Simulation summary

MoSn2 (P6222) by AM05 → ΔEf 0.1 eV atom⁻¹
Ag-Cu-In compound Ag5CuIn2 (Pm, no. 6) by GGA-PBEsol → ΔEf 0.0 eV atom⁻¹
InGaSbAs (P3m1) by PET-MAD-S 1.6 (machine-learned potential) → ΔEf -0.3 eV atom⁻¹
lanthanum telluride LaTe2 (Pmmn, no. 59) by PBE+D3(BJ) → ΔEf -1.4 eV atom⁻¹
Al2B2N3P (Cm, no. 8) by DFT-LDA → ΔEf -0.9 eV atom⁻¹
tungsten telluride WTe2 (Pmn21, no. 31) by DFT-LDA (remark: doubtful: it includes the strain energy of another functional's geometry) → ΔEf 0.0 eV atom⁻¹; vs measured: formation enthalpy = -38 kJ/mol (single crystal, 298.15 K, fluorine combustion calorimetry)
ZrSi5C5Sn (Cm) by MACE-MPA-0 (machine-learned potential) → ΔEf 0.1 eV atom⁻¹
MgHg4Se2Te3 (I-4m2) by PET-MAD-S 1.6 (machine-learned potential) → ΔEf -0.5 eV atom⁻¹
gallium aluminum oxide GaAl3O6 (Pm, no. 6) by SevenNet-l3i5 (machine-learned potential) → ΔEf -2.6 eV atom⁻¹
palladium cobalt silicide PdCoSi2 (Pmc21, no. 26) by SevenNet-l3i5 (machine-learned potential) → ΔEf -0.5 eV atom⁻¹
potassium indium tantalum chloride K4InTaCl12 (R-3m, no. 166) by r²SCAN (remark: doubtful: it includes the strain energy of another functional's geometry) → ΔEf -1.8 eV atom⁻¹
strontium zinc silicide SrZn2Si2 (P-3m1, no. 164) by PET-OMat-S (machine-learned potential) → ΔEf -0.1 eV atom⁻¹
TiMoCo2 (Cmmm) by PET-OMat-S (machine-learned potential) → ΔEf -0.1 eV atom⁻¹
Gd-Ru-Rh-Al compound Gd2Ru2RhAl9 (Cmcm, no. 63) by PBE+U → ΔEf -0.7 eV atom⁻¹
GeSi2N4 (P21/m) by GGA-PBEsol → ΔEf -0.9 eV atom⁻¹
Al5P4As (Cm, no. 8) by PET-OMAD-S (machine-learned potential) → ΔEf -0.5 eV atom⁻¹
Sr3P2As4I4 (P3m1, no. 156) by GGA-PBEsol (remark: doubtful: it includes the strain energy of another functional's geometry) → ΔEf -0.4 eV atom⁻¹
Pt2Ti2GeSi (P-4m2, no. 115) by GGA-PBEsol → ΔEf -0.9 eV atom⁻¹
SnSi5Ge6 (P3m1) by GGA-PBE → ΔEf 0.1 eV atom⁻¹
titanium vanadium carbide TiVC2 (R-3m, no. 166) by LAK → ΔEf -0.8 eV atom⁻¹
Mg5Co9P7 (P-6) by RPBE (remark: doubtful: it includes the strain energy of another functional's geometry) → ΔEf -0.5 eV atom⁻¹
TiMoAl4 (Amm2) by DFT-LDA → ΔEf -0.3 eV atom⁻¹
In2TeO3 (Pma2, no. 28) by MACE-MPA-0 (machine-learned potential) (remark: doubtful: it includes the strain energy of another functional's geometry) → ΔEf -1.0 eV atom⁻¹
rubidium barium zinc fluoride Rb2BaZnF6 (P4/mmm, no. 123) by PET-MAD-S 1.6+D3(BJ) (machine-learned potential) → ΔEf -3.1 eV atom⁻¹
PbHfO3 (I4/m) by MACE-MPA-0 (machine-learned potential) → ΔEf -2.7 eV atom⁻¹
lead nickel rhodium oxide Pb3NiRhO6 (R-3c, no. 167) by PBE+U → ΔEf -1.3 eV atom⁻¹
AlAuPCl (R3m, no. 160) by PBE+D3(BJ) → ΔEf -0.3 eV atom⁻¹
TiSiO4 (Cmmm, no. 65) by DFT-LDA (remark: doubtful: it includes the strain energy of another functional's geometry) → ΔEf -3.2 eV atom⁻¹
B13C2 (R-3m, no. 166) by PET-OMAD-S (machine-learned potential) → ΔEf -0.1 eV atom⁻¹
SnMoS4 (P-6m2) by PBE+D3(BJ) → ΔEf -0.5 eV atom⁻¹
Ni-Au-In compound Ni7AuIn4 (P-6m2, no. 187) by PW91 (remark: doubtful: it includes the strain energy of another functional's geometry) → ΔEf 0.0 eV atom⁻¹
PtNiGeSi (Pm) by DFT-LDA (remark: doubtful: it includes the strain energy of another functional's geometry) → ΔEf -0.4 eV atom⁻¹